Calculations on a sheet of InSbSeTe₂ with DFT (PBEsol) yield an energy of mixing from InSbSe3 and InSbTe3 as such sheets of 2.917 meV/atom.